Simulation summary

Formula & Functional & Remark & Result \\
\hline
GaAs, doped with 10^17.8 cm⁻³ Be, grown at 600 °C with anion share 0.6 & HSE (33% exact exchange) defect energies in mass action & - & log₁₀ of the free-hole density n_h in cm⁻³ 17.75; log10 of the solubility limit in cm⁻³ 19.53; solute supersaturation Δμ -0.612 eV \\
Be-doped (10^17.18 cm⁻³) GaP alloyed with 28% GaAs and grown at 900 °C with an anion share of 0 & our DFT code (r2SCAN) & - & log₁₀ of the free-hole density n_h in cm⁻³ 17.15; acceptor ionization energy 0.0339 eV; solute supersaturation Δμ -0.919 eV \\
crystal of GaSb grown at anion share 1 and a temperature of 700 °C, with zinc doping of 10^18.85 per cm³ & VASP (PBEsol) & - & log₁₀ of the free-hole density n_h in cm⁻³ 19.26; acceptor ionization energy 0.0105 eV; solute supersaturation Δμ -0.951 eV \\
crystal of InSe grown at anion share 0.9 and a temperature of 650 °C, with cadmium doping of 10^17.6 per cm³ & our DFT code (r2SCAN) & - & log₁₀ of the free-hole density n_h in cm⁻³ 17.45; log10 of the solubility limit in cm⁻³ 17.86; solute supersaturation Δμ -0.0581 eV \\
Si–35% Ge alloy with aluminum doping of 10^16.7 cm⁻³, grown at 600 °C under a hydrogen partial pressure of 10^−1 bar and post-annealed at 300 °C & VASP (PBEsol with hybrid band edges) & - & log₁₀ of the free-hole density n_h in cm⁻³ 16.69; solute supersaturation Δμ -0.484 eV \\
GaAs incorporating 50% GaSb and 10^18.17 zinc atoms per cm³, grown at 430 °C with anion share 0.6 under a hydrogen pressure of 10^−1 bar and subsequently heat-treated at 400 °C & HSE (33% exact exchange) defect energies in mass action & - & log₁₀ of the free-hole density n_h in cm⁻³ 18.17; solute supersaturation Δμ -0.501 eV \\
CuI, doped with 10^15.1 cm⁻³ Zn and 10^15 cm⁻³ Cd, grown at 350 °C with anion share 0.75 & VASP (PBEsol with hybrid band edges) & - & log₁₀ of the free-hole density n_h in cm⁻³ 19.14; acceptor ionization energy 0.150 eV; solute supersaturation Δμ -0.632 eV \\
WS2, doped with 10^17.5 cm⁻³ Nb, grown at 1025 °C with anion share 0.7 & our DFT code (r2SCAN) & - & log₁₀ of the free-hole density n_h in cm⁻³ 17.17; acceptor ionization energy 0.110 eV; log10 of the solubility limit in cm⁻³ 20.76; solute supersaturation Δμ -1.48 eV \\
4H-SiC crystal grown at 2200 °C (anion share 1) with Al incorporated at 10^20.45 cm⁻³ & VASP (PBEsol) & - & log₁₀ of the free-hole density n_h in cm⁻³ 20.45; acceptor ionization energy 0.160 eV; solute supersaturation Δμ -0.250 eV \\
Si grown at 1200 °C and doped with B to 10^18.78 cm⁻³ & our DFT code (r2SCAN) & - & log₁₀ of the free-hole density n_h in cm⁻³ 18.78; log10 of the solubility limit in cm⁻³ 20.15; solute supersaturation Δμ -0.495 eV \\
ZnTe incorporating 10% CdTe and 10^19.6 phosphorus atoms per cm³, grown at 1000 °C with anion share 0.33 under a hydrogen pressure of 10^0 bar and subsequently heat-treated at 400 °C & VASP (PBEsol with hybrid band edges) & - & log₁₀ of the free-hole density n_h in cm⁻³ 19.56; base-10 logarithm of the compensating charge per cubic centimeter 18.52; log10 of the solubility limit in cm⁻³ 19.24; solute supersaturation Δμ 0.182 eV \\
crystal of GaSe grown at anion share 1 and a temperature of 600 °C, with beryllium doping of 10^17.5 per cm³ & VASP (PBEsol with hybrid band edges) & - & log₁₀ of the free-hole density n_h in cm⁻³ 13.68; base-10 logarithm of the compensating charge per cubic centimeter 17.14; log10 of the solubility limit in cm⁻³ 16.45; solute supersaturation Δμ 0.321 eV \\
crystal of GaAs grown at anion share 0.72 and a temperature of 1000 °C, with magnesium doping of 10^19.8 per cm³ & VASP (PBEsol) & - & log₁₀ of the free-hole density n_h in cm⁻³ 19.80; acceptor ionization energy 0.0202 eV; log10 of the solubility limit in cm⁻³ 20.04; solute supersaturation Δμ -0.126 eV \\
Li-doped (10^17.5 cm⁻³) CuI alloyed with 35% CuBr and grown at 250 °C with an anion share of 1 & VASP (PBEsol with hybrid band edges) & - & log₁₀ of the free-hole density n_h in cm⁻³ 18.64; acceptor ionization energy 0.181 eV; base-10 logarithm of the compensating charge per cubic centimeter 17.61 \\
Ge-doped (10^18.5 cm⁻³) GaSb alloyed with 10% AlSb and grown at 525 °C with an anion share of 0.2 & VASP (PBEsol with hybrid band edges) & - & log₁₀ of the free-hole density n_h in cm⁻³ 18.51; log10 of the solubility limit in cm⁻³ 20.12; solute supersaturation Δμ -0.528 eV \\
4H-SiC crystal grown at 1400 °C (anion share 1) with Ga incorporated at 10^20 cm⁻³ & VASP (PBEsol) & - & log₁₀ of the free-hole density n_h in cm⁻³ 19.40; base-10 logarithm of the compensating charge per cubic centimeter 16.18; solute supersaturation Δμ 0.862 eV \\
Ge grown at 900 °C and doped with Ga to 10^19.4 cm⁻³ & VASP (PBEsol with hybrid band edges) & - & log₁₀ of the free-hole density n_h in cm⁻³ 19.40; acceptor ionization energy 0.00817 eV \\
S- and Cd-doped CuI (N_S = 10^15.1 cm⁻³, N_Cd = 10^15 cm⁻³, T_growth = 350 °C, anion share = 0.75) & HSE (33% exact exchange) defect energies in mass action & - & log₁₀ of the free-hole density n_h in cm⁻³ 20.12; base-10 logarithm of the compensating charge per cubic centimeter 13.91; log10 of the solubility limit in cm⁻³ 17.57; solute supersaturation Δμ -0.306 eV \\
Si grown at 1200 °C and doped with Ga to 10^20.36 cm⁻³ & HSE (25% exact exchange in Si, 33% in Ge) defect energies with mass action & - & log₁₀ of the free-hole density n_h in cm⁻³ 20.36; solute supersaturation Δμ 0.185 eV \\
crystal of BAs grown at anion share 0 and a temperature of 900 °C, with beryllium doping of 10^19 per cm³ & HSE (25% exact exchange, 33% in cubic BN) defect energies in mass action & - & log₁₀ of the free-hole density n_h in cm⁻³ 19.00; solute supersaturation Δμ -0.0368 eV \\
crystal of GaP grown at anion share 0 and a temperature of 900 °C, with beryllium doping of 10^18.8 per cm³ & our DFT code (r2SCAN) & - & log₁₀ of the free-hole density n_h in cm⁻³ 18.80; acceptor ionization energy 0.0392 eV; log10 of the solubility limit in cm⁻³ 19.40; solute supersaturation Δμ -0.283 eV \\
Si, doped with 10^20.1 cm⁻³ Ga and 10^20 cm⁻³ Sn, grown at 1200 °C with 10^−3 bar of hydrogen & VASP (PBEsol with hybrid band edges) & - & log₁₀ of the free-hole density n_h in cm⁻³ 20.10 \\
SnSe, doped with 10^18.35 cm⁻³ Na, grown at 300 °C with anion share 0.98 & VASP (PBEsol with hybrid band edges) & - & log₁₀ of the free-hole density n_h in cm⁻³ 18.38; acceptor ionization energy 0.00163 eV; solute supersaturation Δμ -0.246 eV \\
ZnTe, doped with 10^20.7 cm⁻³ Na, grown at 1000 °C with anion share 1 and 10^−1 bar of hydrogen, annealed at 500 °C & VASP (PBEsol with hybrid band edges) & - & log₁₀ of the free-hole density n_h in cm⁻³ 18.29; acceptor ionization energy 0.0447 eV \\
crystal of GaAs grown at anion share 0.5 and a temperature of 650 °C, with zinc doping of 10^18 per cm³ & our DFT code (r2SCAN) & - & log₁₀ of the free-hole density n_h in cm⁻³ 17.94; solute supersaturation Δμ -0.955 eV \\
Be-doped (10^19.3 cm⁻³) InAs alloyed with 47% GaAs and grown at 500 °C with an anion share of 1 & our DFT code (r2SCAN) & - & log₁₀ of the free-hole density n_h in cm⁻³ 19.30; base-10 logarithm of the compensating charge per cubic centimeter 15.55; log10 of the solubility limit in cm⁻³ 18.53; solute supersaturation Δμ 0.215 eV \\
Ge co-doped with Ga (10^20.05 cm⁻³) and Sn (10^20 cm⁻³) and grown at 700 °C & our DFT code (r2SCAN) & - & log₁₀ of the free-hole density n_h in cm⁻³ 20.05; acceptor ionization energy 0.00847 eV \\
GaAs + 32% AlAs (dopant: C at 10^20.4/cm³, growth conditions: 900 °C and anion share 0.5) & VASP (PBEsol with hybrid band edges) & - & log₁₀ of the free-hole density n_h in cm⁻³ 18.39; acceptor ionization energy 0.0350 eV; solute supersaturation Δμ 1.49 eV \\
sodium-doped SnS with a dopant concentration of 10^20.1 cm⁻³, annealed at 275 °C after growth at 400 °C, an anion share of 1 and a hydrogen partial pressure of 10^−2.5 bar & VASP (PBEsol) & hydrogen from H2 or its compound with the anion, whichever gives it the lower chemical potential & log₁₀ of the free-hole density n_h in cm⁻³ 20.10; base-10 logarithm of the compensating charge per cubic centimeter 13.31; solute supersaturation Δμ -0.0819 eV \\
SnO, doped with 10^17.5 cm⁻³ Li, grown at 400 °C with anion share 1 & HSE (33% exact exchange) defect energies in mass action & - & log₁₀ of the free-hole density n_h in cm⁻³ 17.48; solute supersaturation Δμ -0.234 eV \\
GaSb incorporating 40% AlSb and 10^18.6 germanium atoms per cm³, grown at 450 °C with anion share 0 under a hydrogen pressure of 10^−3 bar and subsequently heat-treated at 350 °C & VASP (PBEsol with hybrid band edges) & - & log₁₀ of the free-hole density n_h in cm⁻³ 18.60; acceptor ionization energy 0.0187 eV; base-10 logarithm of the compensating charge per cubic centimeter 15.58; solute supersaturation Δμ -0.285 eV \\
crystal of InP grown at anion share 0.8 and a temperature of 480 °C, with zinc doping of 10^18.5 per cm³ & VASP (PBEsol) & - & log₁₀ of the free-hole density n_h in cm⁻³ 18.43; base-10 logarithm of the compensating charge per cubic centimeter 13.88; log10 of the solubility limit in cm⁻³ 17.97; solute supersaturation Δμ 0.118 eV \\